{"compound": "NH2NH adsorbed on Mo(110) with an Br precoverage of 5.3 nm⁻²", "system": "cell cross-section 1.12 nm^2", "method": "rev-vdW-DF2", "remark": "the layer rearranges into a higher form than its reference, and a lower one may exist", "nearest-neighbour N_ads–Mo_surf distance [Å]": 2.14, "d(N–H) in the adsorbate [Å]": 1.03, "intramolecular N–N bond length of the adsorbed species [Å]": 1.46}